First-principles data

AM05 predicts that Sn3Au2Sc3 (P-62m) (same cell size and shape as Sc3Ir2Sn3) has a calculated E_gap of 0.00 eV.